DFT results

Formula & System & Functional & Remark & Result \\
\hline
amorphous Al2O3 with 7.2 OH per nm² & reaction O-H* + MoO2Cl2 → O-MoO2Cl* + HCl at a full inhibitor layer of methanesulfonic acid (bound by MeSO3H + OH* → CH3SO3* + H2O; 3.6 per nm²), less one molecule per cell,, 1.11 nm² cell & r2SCAN+rVV10 & not checked against measurements; one patch of a glass that a learned potential made; the slab has a lower form & ΔE‡ relative to the separated reactants 0.05 eV; E$_{TS}$ − E$_{IS}$, with the adsorbed state as initial state (IS) 1.34 eV; reaction energy including product desorption, relative to the separated reactants -0.03 eV \\
bare Ru(0001) & reaction [C2F3O2]* + HfCp(NMe2)3 → NMe2* + [C2F3O2]Hf(C5H5)(NMe2)2* (HfCp(NMe2)3 = (cyclopentadienyl)tris(dimethylamido)hafnium) at a full inhibitor layer of CF3COOH (bound by CF3COOH → C2O2F3* + ½ H2; 6.3 per nm²), less one molecule per cell,, 1.57 nm² cell & r2SCAN+rVV10 & not checked against measurements; from a constrained structure, not a true saddle & ΔE‡ relative to the separated reactants 3.52 eV \\
clean (110) facet of W & reaction [C8H20NSi]* + HfCp(NMe2)3 → NMe2* + [C8H20NSi]Hf(C5H5)(NMe2)2* (HfCp(NMe2)3 = (cyclopentadienyl)tris(dimethylamido)hafnium) at a full inhibitor layer of butyl(dimethylamino)dimethylsilane (bound by SiMe2(nBu)(NMe2) → SiC8H20N* + ½ H2; 2.0 per nm²), 1.48 nm² surface unit cell & rev-vdW-DF2//r2SCAN+rVV10 & not checked against measurements; a structure isn't fully relaxed; from a constrained structure, not a true saddle & ΔE‡ relative to the separated reactants 3.92 eV; E$_{TS}$ − E$_{IS}$, with the adsorbed state as initial state (IS) 4.75 eV \\
non-crystalline HfO$_2$ with 6.7 surface OH groups per square nanometer & reaction O-H* + Ru(tmm)(CO)3 → O-Ru(CO)3(tmm·H)* (Ru(tmm)(CO)3 = tricarbonyl(trimethylenemethane)ruthenium) at a full inhibitor layer of trimethoxy(propyl)silane (bound by Si(nPr)(OMe)3 + H* → SiC5H13O2* + CH4O; 2.5 per nm²), 1.19 nm² surface unit cell & rev-vdW-DF2//r2SCAN+rVV10 & not checked against measurements; from a constrained structure, not a true saddle; one patch of a glass that a learned potential made & ΔE‡ relative to the separated reactants 3.30 eV; E$_{TS}$ − E$_{IS}$, with the adsorbed state as initial state (IS) 3.74 eV; shift of the transition-state energy by the inhibitor, inhibited less uninhibited surface, each at its best site 2.77 eV \\
non-crystalline SiO$_2$ with 4.1 surface OH groups per square nanometer & reaction O-H* + HfCp2Cl2 → O-Hf(C5H5)2Cl* + HCl (HfCp2Cl2 = dichlorobis(cyclopentadienyl)hafnium) at a full inhibitor layer of bis(dimethylamino)dimethylsilane (bound by SiMe2(NMe2)2 + H* → SiC4H12N* + C2H7N; 2.1 per nm²), less one molecule per cell,, 1.45 nm² surface unit cell & HSE06-D3(BJ)//r2SCAN+rVV10 & not checked against measurements; one patch of a glass that a learned potential made; the reference layer relaxed to a lower form; the slab has a lower form & ΔE‡ relative to the separated reactants 0.21 eV; E$_{TS}$ − E$_{IS}$, with the adsorbed state as initial state (IS) 1.20 eV; shift of the transition-state energy by the inhibitor, inhibited less uninhibited surface, each at its best site 0.68 eV; reaction energy to the adsorbed products, relative to the separated reactants -0.21 eV; reaction energy including product desorption, relative to the separated reactants -0.07 eV \\
amorphous Si$_3$N$_4$ with 4.3×10¹⁴ cm⁻² NH$_2$ and 4.3×10¹⁴ cm⁻² NH & reaction [C4H7O]H* + RuO4 → [C4H7O]ORuO2(OH)* at a full inhibitor layer of butanal (bound by butanal → C4H8O*; 0.9 per nm²), 1.16 nm² surface unit cell & r2SCAN+rVV10 & not checked against measurements; its edge-sharing tetrahedra may be unusually reactive; one patch of a glass that a learned potential made; the slab has a lower form & ΔE‡ relative to the separated reactants -0.15 eV; E$_{TS}$ − E$_{IS}$, with the adsorbed state as initial state (IS) 0.65 eV; reaction energy to the adsorbed products, relative to the separated reactants -2.09 eV \\
clean (110) facet of Mo & reaction SiMe2(NMe2)2 → C6H17N2Si* + H* (by C-H scission; SiMe2(NMe2)2 = bis(dimethylamino)dimethylsilane), 1.12 nm² surface unit cell & optB88-vdW//r2SCAN+rVV10 & r2SCAN+rVV10 missed its lab check on barriers & ΔE‡ relative to the separated reactants -1.23 eV \\
a-Si$_2$N$_2$O surface with 1.7 NH$_2$ nm⁻², 3.4 OH nm⁻² and 3.4 NH nm⁻² & reaction O-H* + HfCl4 → O-HfCl3* + HCl, 1.18 nm² surface unit cell & HSE06-D3(BJ)//r2SCAN+rVV10 & r2SCAN+rVV10 missed its lab check on barriers; its edge-sharing tetrahedra may be unusually reactive; one patch of a glass that a learned potential made; the saddle may be that of another motion; the slab has a lower form & ΔE‡ relative to the separated reactants -1.07 eV \\
organosilicate glass (SiCOH) with two methyl groups to three Si (modelled as Si27C18O45H54) & reaction Si-CH3 + H2S → Si-SH + CH4 of one molecule with one Si-CH3 bond, at one 1.83 Å bond picked as typical, with the attacked Si bonded to 3 O and 1 C, and the leaving C to 3 H and 1 Si at angles of 109°, 110° and 113° to the bond & rev-vdW-DF2 on r2SCAN+rVV10 geometries & barely checked against measurements; the glass is a bond-switching model; other bonds change too; probably about 0.2 eV too low, to judge by coupled cluster on molecules & reaction barrier measured from the free molecule and the empty glass 2.17 eV; activation energy relative to the molecule's lowest-energy state next to the bond 2.52 eV \\
clean (111) facet of Cu & reaction Ru(tmm)(CO)3 → Ru(CO)3* + tmm* (Ru(tmm)(CO)3 = tricarbonyl(trimethylenemethane)ruthenium) at a full inhibitor layer of aniline (bound by aniline → C6H6N* + ½ H2; 5.4 per nm²), 1.48 nm² surface unit cell & r2SCAN+rVV10 & not checked against measurements; a structure isn't fully relaxed; a surface atom is drawn up, over an unknown barrier; from a constrained structure, not a true saddle; its electronic state is in doubt & ΔE‡ relative to the separated reactants 3.33 eV; E$_{TS}$ − E$_{IS}$, with the adsorbed state as initial state (IS) 3.70 eV; shift of the transition-state energy by the inhibitor, inhibited less uninhibited surface, each at its best site 3.86 eV \\
clean (100) surface of TiN & reaction Mo(PhEt)2 → Mo(PhEt)* + PhEt* (Mo(PhEt)2 = bis(ethylbenzene)molybdenum) at a full inhibitor layer of butanal (bound by butanal → C4H7O* + ½ H2; 5.6 per nm²), 1.78 nm² surface unit cell & rev-vdW-DF2//r2SCAN+rVV10 & not checked against measurements; a structure isn't fully relaxed; a surface atom is drawn up, over an unknown barrier; from a constrained structure, not a true saddle; the inhibitors move aside, over an unknown barrier & ΔE‡ relative to the separated reactants 7.79 eV; shift of the transition-state energy by the inhibitor, inhibited less uninhibited surface, each at its best site 7.58 eV \\